r2SCAN+rVV10 gives Er<sub>2</sub>HfS<sub>5</sub> [Pnma, no. 62] (remark: 4f moments left out) a net spin moment of 0.00 μB/atom.
r2SCAN+rVV10 gives TlYSe<sub>4</sub> [I4/mcm, no. 140] an average volume per atom of 26.5 Å³ per atom.
DD-r2SCANH with spin-orbit coupling predicts that RbKSi6As6 [Pmc21] has an E<sub>g</sub>^dir − E<sub>g</sub> (DD-r2SCANH) of 0.03 eV.
r2SCAN gives the (001) surface of CuAuAl2Te4 [I-42m] a surface energy of 0.36 J/m^2.
r2SCAN, at 300 K with vibrations predicts that Mg<sub>4</sub>B<sub>6</sub>O<sub>13</sub> [I-43m, no. 217] has a V(300 K) from r2SCAN with phonon contributions of 9.20 Å³ per atom.
r2SCAN gives Sr<sub>3</sub>Ca<sub>2</sub>Pt<sub>4</sub>Zn<sub>2</sub>P<sub>6</sub> [P-3m1, no. 164] a current spin polarisation (positive for majority spin) of 0.00 %, an ω<sub>p</sub>,min over all directions of 0.29 eV, a max. eigenvalue of the ω<sub>p</sub> tensor of 5.35 eV, a ρλ of 20.6 10⁻¹⁶ Ω m², a ρλ figure of merit along the optimum axis of 13.8 10⁻¹⁶ Ω m² and an rms Fermi velocity of 6.82 10⁵ m/s.
r2SCAN, of the electrons alone, at long wavelengths gives aluminum(III) oxide [Cm, no. 8] an optical birefringence of 0.033 and an index of refraction of 1.688. Experiment gives Al2O3 (corundum, R-3c) a refractive index of 1.76 (average value). Experiment gives Al2O3 (sapphire, R-3c) a size of the birefringence of 0.008 (single crystal, at 1053 nm).
r2SCAN+U predicts that La4Ni2HfTiO12 [P-1] has a density ρ of 7.16 g/cc and an energy relative to competing phases of 18 meV per atom.
r2SCAN gives LiVAu<sub>6</sub> [Fm-3m, no. 225] a highest magnetic moment on any atom of 2.65 Bohr magnetons, a magnetisation μ<sub>0M</sub> of 0.30 T, a magnitude of the spin polarization at the Fermi level of 9 % and an E(lowest non-FM order) − E(FM) of 134 meV per magnetic atom.
r2SCAN gives a LaZnO<sub>2</sub>F(140) slab [Pnma, no. 62] a surface energy of 0.88 J/m^2.
isotropic Eliashberg theory in r2SCAN predicts that La<sub>3</sub>CuN<sub>3</sub> [P4/mmm, no. 123] has a r2SCAN-based isotropic Migdal–Eliashberg critical temperature corrected for spin-orbit interaction where applicable of 0.0 K.
r2SCAN, from the Fermi surface predicts that La<sub>2</sub>Rh<sub>3</sub>Al<sub>9</sub> [Cmcm, no. 63] has a ⟨ħω_p⟩ of 2.79 eV.